Calculated properties

monoclinic RuCo3Ni2Si4 (#10) by r2SCAN (remark: doubtful: the cell and its end members may not have kept one structure) -> E_mix (ref. NiCo2Si2 and NiRu2Si2, both Pmma) 4.534 meV per atom